Compound; Case; Method; Remark; Stable charge across the gap of amorphous InGaZnO4 [e]
aluminum substituting for gallium near the interface of amorphous Al₂O₃ on amorphous InGaZnO₄; distance to interface 1 = 6.3 Å, in a-InGaZnO₄, O coordination number 4; HISS; "one site in one model; shallow levels aren't counted"; 0.00
W replacing Ga, plus added F, near the interface of an amorphous HfO₂ layer on amorphous InGaZnO₄; z = 6.1 Å into amorphous InGaZnO₄, with z = 0 at interface 1; r2SCAN; "one site in one model; shallow levels aren't counted; includes a wider rearrangement of the stack"; 2
C on O's site with added H near the interface of amorphous SiO2 on amorphous InGaZnO4; 6.7 Å into the amorphous InGaZnO4 from interface 2; r2SCAN; "one site in one model; shallow levels aren't counted; the passivant doesn't stay bonded at the defect; a nearby site is lower; a lower state of another sort isn't counted; includes a wider rearrangement of the stack; its depth differs with its charge"; 7